{"formula": "diamond-cubic Ge", "sg": "Fd-3m", "case": "Mo on Ge's site, at the measured lattice, charge 0, spin 1, about Td symmetry, nucleus: Ge with 3 Ge at 2.45 Å and 1 Mo at 2.49 Å, 2.49 Å from the atom with the most spin, mean of 4 alike", "xc": "PBEsol on HSE06 geometries", "remark": "the isotropic part lacks core polarization", "⁷³Ge Fermi contact hyperfine interaction [MHz]": 12.5, "⁷³Ge dipolar hyperfine constant T (A∥ = a_iso + 2T) [MHz]": 0.60}